Calculated properties

At the r2SCAN+rVV10 level, Sc12Ni6Al in Im-3 shows a shear modulus G of 37 GPa and a Young's modulus of 96 GPa.

At the r²SCAN level, InTa7O19 in P-6c2 shows a shear modulus G of 47 GPa and a Young's modulus of 131 GPa.

According to r²SCAN, Ag7Cd4InGe4S16 in P1 has a shear modulus G of 13 GPa and a Young's modulus of 36 GPa.

According to LDA, La2Cu2Ag in Cmmm has a shear modulus G of 21 GPa and a Young's modulus of 57 GPa.

According to r²SCAN, CaLaPd4Si4 in P4/mmm has a shear modulus G of 52 GPa and a Young's modulus of 138 GPa.

At the r²SCAN level, SrCu5Al7 in Imm2 shows a shear modulus G of 75 GPa and a Young's modulus of 182 GPa.

At the r2SCAN+rVV10 level, LaBi3Se6 in P21/m shows a shear modulus G of 17 GPa and a Young's modulus of 44 GPa.

At the r2SCAN+rVV10 level, 1T-TiSe2 shows a shear modulus G of 25 GPa and a Young's modulus of 62 GPa.